Relaxed structures from a DFT study of BCl3 adsorbed on InP(100)-(2×2), ending in P dimers with one H each

They can include metastable forms and reference structures, such as a clean host or a free molecule. Learned potentials proposed many of the starting structures, and made any amorphous part.

A slab (BCl3H8In32P40), relaxed in r2SCAN+rVV10 with the first 36 atoms held:
84
Lattice="11.7716 0 0 0 11.7716 0 0 0 35" pbc="T T F"
H 9.888 3.954 5
H 4.827 4.875 5
H 4.002 9.84 5
H 10.713 10.761 5
P 0.841 0.858 5.992
P 7.988 2.084 5.992
P 6.727 6.744 5.992
P 2.102 7.97 5.992
P 9.548 3.659 6.342
P 5.167 5.169 6.342
P 3.662 9.545 6.342
P 11.052 11.055 6.342
In 8.865 0.208 7.516
In 11.735 2.735 7.516
In 6.096 2.969 7.502
In 8.619 5.86 7.502
In 2.979 6.093 7.516
In 5.849 8.621 7.516
In 0.21 8.854 7.502
In 2.733 11.746 7.502
P 4.414 1.472 8.81
P 10.3 7.357 8.81
P 1.472 4.414 8.851
P 7.357 10.3 8.851
P 7.357 4.414 9.139
P 1.472 10.3 9.139
P 10.3 1.472 9.177
P 4.414 7.357 9.177
In 0 0 10.48
In 5.886 0 10.48
In 2.943 2.943 10.48
In 8.829 2.943 10.48
In 0 5.886 10.48
In 5.886 5.886 10.48
In 2.943 8.829 10.48
In 8.829 8.829 10.48
P 7.287 1.526 11.947
P 4.468 4.346 11.949
P 1.401 7.41 11.947
P 10.352 10.231 11.948
P 4.362 10.369 11.946
P 1.543 1.417 11.961
P 10.248 4.483 11.95
P 7.429 7.302 11.963
In 2.937 5.877 13.245
In 8.808 11.749 13.244
In 0.01 2.961 13.252
In 5.893 8.849 13.256
In 2.972 0.005 13.591
In 5.873 2.938 13.583
In 8.859 5.888 13.599
In 11.744 8.808 13.579
P 10.284 1.473 14.611
P 4.403 7.37 14.626
P 1.468 4.43 14.662
P 7.346 10.31 14.672
P 7.358 4.411 15.142
P 1.483 10.267 15.112
P 4.447 1.459 15.168
P 10.304 7.358 15.188
In 11.629 0.112 16.279
In 2.827 3.085 16.324
In 5.828 6.153 16.337
In 8.874 2.667 16.355
In 0.279 5.851 16.395
In 3.021 8.588 16.386
In 8.564 8.884 16.376
In 6.137 11.698 16.425
P 11.008 3.703 17.538
P 0.805 2.117 17.558
P 3.698 5.199 17.553
P 5.169 9.538 17.564
P 9.534 11.026 17.553
P 8.006 0.841 17.927
P 2.124 6.739 17.927
P 6.727 7.968 17.901
Cl 2.507 0.115 18.887
H 10.818 3.847 18.933
H 4.021 4.829 18.877
H 4.83 9.845 18.901
H 9.939 10.736 18.874
B 1.335 1.523 19.384
Cl 11.657 0.908 20.31
Cl 2.225 2.855 20.265

A slab (BCl3H8In32P40), relaxed in r2SCAN+rVV10 with the first 36 atoms held:
84
Lattice="11.7716 0 0 0 11.7716 0 0 0 35" pbc="T T F"
H 9.888 3.954 5
H 4.827 4.875 5
H 4.002 9.84 5
H 10.713 10.761 5
P 0.841 0.858 5.992
P 7.988 2.084 5.992
P 6.727 6.744 5.992
P 2.102 7.97 5.992
P 9.548 3.659 6.342
P 5.167 5.169 6.342
P 3.662 9.545 6.342
P 11.052 11.055 6.342
In 8.865 0.208 7.516
In 11.735 2.735 7.516
In 6.096 2.969 7.502
In 8.619 5.86 7.502
In 2.979 6.093 7.516
In 5.849 8.621 7.516
In 0.21 8.854 7.502
In 2.733 11.746 7.502
P 4.414 1.472 8.81
P 10.3 7.357 8.81
P 1.472 4.414 8.851
P 7.357 10.3 8.851
P 7.357 4.414 9.139
P 1.472 10.3 9.139
P 10.3 1.472 9.177
P 4.414 7.357 9.177
In 0 0 10.48
In 5.886 0 10.48
In 2.943 2.943 10.48
In 8.829 2.943 10.48
In 0 5.886 10.48
In 5.886 5.886 10.48
In 2.943 8.829 10.48
In 8.829 8.829 10.48
P 1.542 1.417 11.947
P 4.467 4.346 11.946
P 10.249 4.484 11.948
P 7.428 7.304 11.947
P 4.361 10.368 11.949
P 7.286 1.526 11.961
P 1.4 7.412 11.963
P 10.352 10.232 11.95
In 0.021 2.966 13.244
In 5.892 8.837 13.245
In 2.936 5.865 13.256
In 8.819 11.754 13.252
In 2.956 0.006 13.582
In 5.857 2.938 13.592
In 8.857 5.907 13.58
In 11.742 8.826 13.599
P 10.317 1.47 14.611
P 4.426 7.345 14.626
P 1.484 4.404 14.673
P 7.361 10.284 14.662
P 7.345 4.447 15.114
P 1.472 10.304 15.141
P 4.382 1.484 15.167
P 10.296 7.357 15.188
In 8.972 2.83 16.28
In 3.001 8.562 16.337
In 6.002 11.63 16.323
In 11.728 0.276 16.355
In 2.694 3.017 16.426
In 0.266 5.831 16.375
In 5.809 6.128 16.386
In 8.55 8.864 16.395
P 9.595 11.012 17.538
P 8.023 0.825 17.558
P 11.068 3.689 17.552
P 3.661 5.177 17.564
P 5.131 9.517 17.553
P 0.824 2.102 17.927
P 2.102 6.747 17.901
P 6.705 7.977 17.927
Cl 6.256 2.764 18.891
H 10.664 3.98 18.873
H 4 4.871 18.902
H 4.807 9.888 18.876
H 9.784 10.867 18.933
B 7.482 1.403 19.386
Cl 6.65 0.039 20.273
Cl 8.912 2.077 20.303

A slab (BCl3H8In32P40), relaxed in r2SCAN+rVV10 with the first 36 atoms held:
84
Lattice="11.7716 0 0 0 11.7716 0 0 0 35" pbc="T T F"
H 9.888 3.954 5
H 4.827 4.875 5
H 4.002 9.84 5
H 10.713 10.761 5
P 0.841 0.858 5.992
P 7.988 2.084 5.992
P 6.727 6.744 5.992
P 2.102 7.97 5.992
P 9.548 3.659 6.342
P 5.167 5.169 6.342
P 3.662 9.545 6.342
P 11.052 11.055 6.342
In 8.865 0.208 7.516
In 11.735 2.735 7.516
In 6.096 2.969 7.502
In 8.619 5.86 7.502
In 2.979 6.093 7.516
In 5.849 8.621 7.516
In 0.21 8.854 7.502
In 2.733 11.746 7.502
P 4.414 1.472 8.81
P 10.3 7.357 8.81
P 1.472 4.414 8.851
P 7.357 10.3 8.851
P 7.357 4.414 9.139
P 1.472 10.3 9.139
P 10.3 1.472 9.177
P 4.414 7.357 9.177
In 0 0 10.48
In 5.886 0 10.48
In 2.943 2.943 10.48
In 8.829 2.943 10.48
In 0 5.886 10.48
In 5.886 5.886 10.48
In 2.943 8.829 10.48
In 8.829 8.829 10.48
P 7.287 1.524 11.947
P 4.466 4.345 11.948
P 10.248 4.483 11.946
P 1.401 7.412 11.947
P 10.354 10.232 11.95
P 1.543 1.416 11.963
P 7.429 7.303 11.961
P 4.362 10.368 11.95
In 2.922 5.864 13.244
In 8.823 11.763 13.246
In 0.008 2.964 13.257
In 5.896 8.847 13.252
In 2.974 0.003 13.599
In 5.859 2.923 13.579
In 8.858 5.891 13.591
In 11.76 8.824 13.583
P 10.289 1.485 14.626
P 4.399 7.359 14.611
P 1.461 4.425 14.673
P 7.354 10.317 14.662
P 7.37 4.382 15.112
P 1.473 10.297 15.142
P 4.419 1.473 15.188
P 10.333 7.345 15.168
In 11.715 0.268 16.336
In 5.745 5.999 16.28
In 8.714 8.972 16.323
In 8.907 2.704 16.385
In 2.679 3 16.376
In 0.252 5.813 16.425
In 2.99 8.554 16.356
In 6.165 11.738 16.395
P 5.124 9.59 17.539
P 11.056 3.654 17.564
P 3.649 5.141 17.553
P 6.692 8.004 17.558
P 9.584 11.086 17.552
P 8.01 0.855 17.927
P 0.842 2.084 17.9
P 2.121 6.728 17.927
H 10.716 3.961 18.901
H 4.054 4.851 18.874
Cl 8.391 5.998 18.885
H 4.933 9.734 18.935
H 9.907 10.716 18.876
B 7.223 7.408 19.384
Cl 5.772 6.796 20.31
Cl 8.119 8.736 20.265

A slab (BCl3H8In32P40), relaxed in r2SCAN+rVV10 with the first 36 atoms held:
84
Lattice="11.7716 0 0 0 11.7716 0 0 0 35" pbc="T T F"
H 9.888 3.954 5
H 4.827 4.875 5
H 4.002 9.84 5
H 10.713 10.761 5
P 0.841 0.858 5.992
P 7.988 2.084 5.992
P 6.727 6.744 5.992
P 2.102 7.97 5.992
P 9.548 3.659 6.342
P 5.167 5.169 6.342
P 3.662 9.545 6.342
P 11.052 11.055 6.342
In 8.865 0.208 7.516
In 11.735 2.735 7.516
In 6.096 2.969 7.502
In 8.619 5.86 7.502
In 2.979 6.093 7.516
In 5.849 8.621 7.516
In 0.21 8.854 7.502
In 2.733 11.746 7.502
P 4.414 1.472 8.81
P 10.3 7.357 8.81
P 1.472 4.414 8.851
P 7.357 10.3 8.851
P 7.357 4.414 9.139
P 1.472 10.3 9.139
P 10.3 1.472 9.177
P 4.414 7.357 9.177
In 0 0 10.48
In 5.886 0 10.48
In 2.943 2.943 10.48
In 8.829 2.943 10.48
In 0 5.886 10.48
In 5.886 5.886 10.48
In 2.943 8.829 10.48
In 8.829 8.829 10.48
P 1.543 1.417 11.948
P 4.466 4.346 11.947
P 10.249 4.484 11.948
P 7.427 7.305 11.947
P 4.361 10.369 11.95
P 7.286 1.526 11.962
P 1.4 7.413 11.963
P 10.352 10.232 11.95
In 0.021 2.965 13.244
In 5.892 8.839 13.246
In 2.935 5.866 13.257
In 8.819 11.754 13.254
In 2.957 0.005 13.584
In 5.857 2.938 13.593
In 8.857 5.906 13.578
In 11.742 8.827 13.599
P 10.317 1.471 14.611
P 4.425 7.346 14.626
P 1.48 4.407 14.672
P 7.36 10.285 14.664
P 7.344 4.449 15.112
P 1.471 10.305 15.142
P 4.382 1.485 15.171
P 10.296 7.357 15.187
In 8.97 2.832 16.279
In 3 8.563 16.337
In 6.004 11.63 16.328
In 11.726 0.277 16.357
In 2.689 3.018 16.424
In 0.265 5.833 16.377
In 5.807 6.127 16.386
In 8.551 8.863 16.395
P 9.595 11.008 17.539
P 8.029 0.826 17.561
P 11.062 3.693 17.553
P 3.657 5.178 17.563
P 5.13 9.516 17.554
P 0.82 2.106 17.928
P 2.1 6.749 17.902
P 6.705 7.975 17.927
Cl 6.378 2.861 18.913
H 10.654 3.98 18.874
H 3.997 4.873 18.9
H 4.804 9.882 18.878
H 9.785 10.865 18.935
B 7.518 1.424 19.392
Cl 6.603 0.107 20.271
Cl 8.991 1.999 20.31

A slab (BCl3H8In32P40), relaxed in r2SCAN+rVV10 with the first 36 atoms held:
84
Lattice="11.7716 0 0 0 11.7716 0 0 0 35" pbc="T T F"
H 9.888 3.954 5
H 4.827 4.875 5
H 4.002 9.84 5
H 10.713 10.761 5
P 0.841 0.858 5.992
P 7.988 2.084 5.992
P 6.727 6.744 5.992
P 2.102 7.97 5.992
P 9.548 3.659 6.342
P 5.167 5.169 6.342
P 3.662 9.545 6.342
P 11.052 11.055 6.342
In 8.865 0.208 7.516
In 11.735 2.735 7.516
In 6.096 2.969 7.502
In 8.619 5.86 7.502
In 2.979 6.093 7.516
In 5.849 8.621 7.516
In 0.21 8.854 7.502
In 2.733 11.746 7.502
P 4.414 1.472 8.81
P 10.3 7.357 8.81
P 1.472 4.414 8.851
P 7.357 10.3 8.851
P 7.357 4.414 9.139
P 1.472 10.3 9.139
P 10.3 1.472 9.177
P 4.414 7.357 9.177
In 0 0 10.48
In 5.886 0 10.48
In 2.943 2.943 10.48
In 8.829 2.943 10.48
In 0 5.886 10.48
In 5.886 5.886 10.48
In 2.943 8.829 10.48
In 8.829 8.829 10.48
P 7.287 1.525 11.947
P 4.466 4.345 11.948
P 10.248 4.483 11.946
P 1.401 7.412 11.947
P 10.353 10.232 11.949
P 1.543 1.416 11.963
P 7.429 7.303 11.961
P 4.362 10.369 11.95
In 2.922 5.863 13.244
In 8.822 11.763 13.245
In 0.007 2.964 13.256
In 5.896 8.847 13.252
In 2.973 0.003 13.599
In 5.858 2.923 13.58
In 8.857 5.891 13.592
In 11.758 8.823 13.582
P 10.289 1.484 14.626
P 4.398 7.359 14.612
P 1.459 4.425 14.673
P 7.354 10.317 14.661
P 7.369 4.382 15.114
P 1.471 10.297 15.14
P 4.418 1.472 15.188
P 10.332 7.345 15.167
In 11.714 0.267 16.336
In 5.742 5.999 16.281
In 8.713 8.97 16.322
In 8.906 2.7 16.386
In 2.676 2.998 16.375
In 0.248 5.812 16.426
In 2.986 8.553 16.355
In 6.164 11.736 16.395
P 5.119 9.588 17.537
P 11.054 3.652 17.564
P 3.646 5.14 17.552
P 6.691 8.005 17.558
P 9.584 11.083 17.553
P 8.009 0.852 17.927
P 0.841 2.082 17.901
P 2.118 6.727 17.927
H 10.715 3.958 18.902
H 4.05 4.849 18.873
Cl 8.484 6.093 18.894
H 4.931 9.734 18.933
H 9.908 10.712 18.876
B 7.237 7.434 19.387
Cl 5.816 6.738 20.301
Cl 8.044 8.812 20.275
